Relaxed structures from a DFT study of Tc on Zn's site in ZnO (P63mc)

They can include metastable forms and reference structures, such as a clean host or a free molecule. Learned potentials proposed many of the starting structures, and made any amorphous part.

A periodic cell (O150TcZn149, charge +1, net moment 4 μB), relaxed in HSEsol:
300
Lattice="16.0773 0 0 -8.0386 13.9233 0 0 0 15.5023" pbc="T T T"
Zn 3.213 1.855 -0.001
Zn 12.866 1.855 -0.001
Zn 1.605 4.641 -0.001
Zn 6.431 13.001 -0.001
O 0.002 1.859 1.962
O 3.218 1.859 1.964
O 6.43 1.851 1.961
O 9.645 1.85 1.958
O 12.863 1.858 1.964
O -1.607 4.642 1.963
O 1.611 4.643 1.964
O 4.828 4.645 1.96
O 8.038 4.622 1.982
O 11.252 4.644 1.954
O -3.224 7.424 1.958
O -0.006 7.428 1.958
O 3.21 7.429 1.961
O 6.413 7.436 1.982
O 9.651 7.429 1.975
O -4.83 10.205 1.958
O -1.614 10.207 1.961
O 1.602 10.21 1.963
O 4.817 10.214 1.958
O 8.039 10.209 1.954
O -6.43 12.996 1.963
O -3.217 12.99 1.958
O -0.004 12.992 1.963
O 3.21 12.993 1.959
O 6.432 12.997 1.964
Zn 8.031 6.494 2.205
Zn 1.608 0.93 2.579
Zn 4.818 0.919 2.575
Zn 8.039 0.92 2.579
Zn 11.259 0.923 2.574
Zn 14.473 0.931 2.58
Zn 0.001 3.714 2.579
Zn 3.212 3.712 2.581
Zn 6.407 3.691 2.586
Zn 9.673 3.691 2.577
Zn 12.867 3.712 2.578
Zn -1.61 6.499 2.575
Zn 1.596 6.499 2.575
Zn 4.791 6.489 2.586
Zn 11.27 6.487 2.59
Zn -3.218 9.281 2.579
Zn -0.006 9.283 2.579
Zn 3.208 9.288 2.579
Zn 6.425 9.318 2.577
Zn 9.644 9.303 2.59
Zn -4.824 12.066 2.575
Zn -1.611 12.063 2.579
Zn 1.604 12.066 2.58
Zn 4.82 12.075 2.574
Zn 8.04 12.073 2.578
O 1.612 0.933 4.543
O 4.817 0.92 4.54
O 8.041 0.928 4.546
O 11.266 0.926 4.537
O 14.477 0.933 4.544
O 0.006 3.715 4.543
O 3.225 3.719 4.548
O 9.668 3.697 4.541
O 12.865 3.715 4.544
O -1.617 6.496 4.539
O 1.596 6.497 4.54
O -3.229 9.275 4.544
O -0.006 9.282 4.543
O 3.216 9.286 4.546
O 6.427 9.31 4.541
O -4.83 12.061 4.539
O -1.612 12.063 4.543
O 1.607 12.067 4.544
O 4.827 12.08 4.537
O 8.041 12.07 4.544
O 6.423 3.699 4.551
O 4.806 6.499 4.551
O 11.234 6.49 4.551
O 9.629 9.27 4.552
Zn 6.421 1.824 5.168
Zn 9.661 1.827 5.169
Zn 0.005 1.86 5.162
Zn 3.217 1.858 5.162
Zn 12.869 1.856 5.162
Zn 8.051 4.495 5.192
Zn -1.601 4.641 5.161
Zn 1.609 4.643 5.162
Zn 4.822 4.641 5.179
Zn 11.268 4.634 5.182
Zn -3.215 7.423 5.169
Zn -0.012 7.427 5.161
Zn 3.182 7.434 5.168
Zn 6.31 7.51 5.192
Zn 9.708 7.462 5.238
Zn -4.826 10.214 5.169
Zn -1.616 10.207 5.162
Zn 1.599 10.212 5.163
Zn 4.804 10.239 5.169
Zn 8.039 10.228 5.182
Zn -6.428 13.002 5.161
Zn -3.221 12.986 5.161
Zn -0.004 12.988 5.163
Zn 3.214 12.995 5.159
Zn 6.434 13.003 5.162
O 7.976 6.462 5.369
O 6.426 1.827 7.129
O 9.674 1.805 7.129
O 0.011 1.864 7.127
O 3.228 1.867 7.127
O 12.873 1.856 7.129
O -1.588 4.644 7.126
O 1.622 4.648 7.127
O 11.285 4.636 7.144
O 4.849 4.657 7.145
O -3.189 7.425 7.129
O -0.001 7.43 7.124
O 3.187 7.438 7.129
O -4.811 10.235 7.129
O -1.611 10.209 7.125
O 1.6 10.212 7.126
O 8.049 10.241 7.144
O 4.792 10.261 7.129
O -6.42 13.013 7.126
O -3.213 12.993 7.124
O -0.003 12.989 7.126
O 3.209 12.992 7.122
O 6.435 13.006 7.129
O 8.118 4.412 7.204
O 9.772 7.499 7.205
O 6.271 7.61 7.204
Tc 7.893 6.414 7.453
Zn 1.618 0.943 7.748
Zn 14.485 0.938 7.749
Zn 0.017 3.716 7.748
Zn -3.217 9.282 7.746
Zn -0.005 9.285 7.746
Zn -1.609 12.062 7.746
Zn 1.605 12.066 7.746
Zn 4.815 0.912 7.755
Zn 8.046 0.916 7.75
Zn 11.285 0.906 7.759
Zn 6.398 3.65 7.793
Zn 9.773 3.616 7.818
Zn 3.221 3.717 7.75
Zn 12.902 3.706 7.755
Zn -1.592 6.496 7.754
Zn 1.589 6.5 7.755
Zn 4.751 6.502 7.793
Zn 11.313 6.483 7.788
Zn 3.208 9.296 7.75
Zn 9.663 9.342 7.788
Zn 6.409 9.441 7.818
Zn -4.818 12.083 7.754
Zn 4.818 12.106 7.759
Zn 8.052 12.107 7.755
O 7.988 6.469 9.497
O 1.613 0.934 9.712
O 4.822 0.924 9.718
O 8.041 0.926 9.716
O 11.262 0.927 9.722
O 14.476 0.933 9.713
O 0.007 3.716 9.712
O 3.218 3.715 9.713
O 6.423 3.703 9.744
O 12.874 3.71 9.718
O -1.612 6.497 9.718
O 1.603 6.5 9.718
O 4.809 6.497 9.744
O 11.249 6.484 9.747
O -3.223 9.279 9.712
O -0.004 9.282 9.711
O 3.214 9.287 9.716
O 9.632 9.286 9.747
O -4.827 12.065 9.718
O -1.611 12.065 9.711
O 1.609 12.068 9.712
O 4.825 12.076 9.722
O 8.041 12.081 9.718
O 9.668 3.701 9.763
O 6.431 9.308 9.763
Zn 6.431 1.835 10.348
Zn 0.006 1.861 10.334
Zn 3.218 1.859 10.336
Zn 12.871 1.854 10.34
Zn -1.597 4.642 10.338
Zn 1.61 4.643 10.336
Zn 8.042 4.631 10.305
Zn -3.214 7.43 10.341
Zn -0.006 7.429 10.336
Zn 3.197 7.438 10.348
Zn 6.423 7.435 10.305
Zn 9.613 7.408 10.268
Zn -4.82 10.211 10.341
Zn -1.613 10.209 10.329
Zn 1.599 10.213 10.33
Zn -6.425 13.006 10.338
Zn -3.217 12.99 10.336
Zn -0.003 12.988 10.33
Zn 3.211 12.994 10.341
Zn 6.433 13.005 10.34
Zn 9.65 1.831 10.356
Zn 4.815 4.637 10.352
Zn 11.281 4.631 10.363
Zn 4.802 10.227 10.356
Zn 8.043 10.24 10.363
O 9.644 1.849 12.315
O 0.003 1.859 12.297
O 3.217 1.859 12.299
O 6.432 1.852 12.308
O 12.864 1.856 12.302
O -1.605 4.641 12.301
O 1.61 4.643 12.299
O 4.822 4.642 12.312
O 11.259 4.637 12.32
O 8.038 4.659 12.277
O -3.221 7.427 12.303
O -0.004 7.426 12.3
O 3.211 7.431 12.308
O 6.445 7.417 12.277
O 9.614 7.408 12.252
O -4.826 10.206 12.303
O -1.612 10.209 12.294
O 1.602 10.211 12.295
O 4.815 10.213 12.315
O 8.037 10.218 12.32
O -6.43 12.998 12.301
O -3.218 12.993 12.3
O -0.003 12.991 12.295
O 3.213 12.995 12.303
O 6.431 12.998 12.302
Zn 1.609 0.932 12.917
Zn 4.819 0.924 12.919
Zn 8.036 0.916 12.925
Zn 11.26 0.926 12.922
Zn 14.474 0.932 12.919
Zn 0.003 3.714 12.917
Zn 3.211 3.711 12.922
Zn 6.432 3.709 12.903
Zn 9.644 3.71 12.902
Zn 12.872 3.709 12.925
Zn -1.611 6.497 12.917
Zn 1.601 6.497 12.919
Zn 4.82 6.502 12.903
Zn 8.033 6.495 12.949
Zn 11.241 6.504 12.891
Zn -3.214 9.284 12.919
Zn -0.005 9.283 12.914
Zn 3.203 9.287 12.925
Zn 6.426 9.283 12.902
Zn 9.645 9.269 12.891
Zn -4.826 12.065 12.917
Zn -1.61 12.063 12.914
Zn 1.604 12.066 12.916
Zn 4.823 12.074 12.922
Zn 8.04 12.079 12.925
O 1.608 0.93 14.881
O 4.818 0.925 14.883
O 8.037 0.925 14.888
O 11.259 0.927 14.885
O 14.472 0.931 14.882
O 0.001 3.713 14.881
O 3.213 3.713 14.886
O 6.425 3.707 14.876
O 9.648 3.707 14.876
O 12.865 3.712 14.888
O -1.611 6.496 14.881
O 1.602 6.496 14.883
O 4.814 6.497 14.876
O 8.032 6.495 14.944
O 11.252 6.497 14.865
O -3.22 9.281 14.884
O -0.004 9.283 14.879
O 3.211 9.283 14.888
O 6.426 9.288 14.876
O 9.644 9.282 14.865
O -4.827 12.067 14.881
O -1.61 12.064 14.879
O 1.605 12.066 14.881
O 4.824 12.073 14.885
O 8.039 12.072 14.888
Zn 6.425 1.844 15.496
Zn 9.65 1.844 15.494
Zn 0.001 1.858 15.5
Zn -1.603 4.641 15.501
Zn 4.817 4.638 15.492
Zn 8.037 4.593 15.473
Zn 11.26 4.64 15.486
Zn -3.213 7.425 15.493
Zn -0.005 7.428 15.496
Zn 3.201 7.428 15.496
Zn 6.388 7.45 15.473
Zn 9.68 7.446 15.472
Zn -4.823 10.215 15.493
Zn -1.611 10.21 15.499
Zn 1.599 10.212 15.501
Zn 4.813 10.221 15.494
Zn 8.04 10.217 15.486
Zn -6.43 13 15.501
Zn -3.217 12.991 15.496
Zn -0.004 12.989 15.501
Zn 3.211 12.993 15.498
